{"formula": "amorphous HfO2 with 6.7 OH/nm²", "case": "reaction [C2H2N3]* + HfCp(NMe2)3 → NMe2* + [C2H2N3]Hf(C5H5)(NMe2)2* (HfCp(NMe2)3 = (cyclopentadienyl)tris(dimethylamido)hafnium) at a full inhibitor layer of 1,2,4-triazole (bound by triazole + OH* → C2H2N3* + H2O; 4.2 per nm²), A = 1.19 nm² per cell", "xc": "r²SCAN+rVV10", "remark": "not checked against measurements; one patch of a glass that a learned potential made", "reaction energy (from the separated reactants to the adsorbed products) [eV]": -0.53}